Computed values

| Compound | Symmetry | Theory | Result |
|---|---|---|---|
| Mg2AlTi3S8 | R-3m | r²SCAN | aluminum site moment 0.04 μB |
| VNiPt4 | C2/m | r²SCAN | vanadium site moment 0.79 μB; nickel site moment 0.79 μB |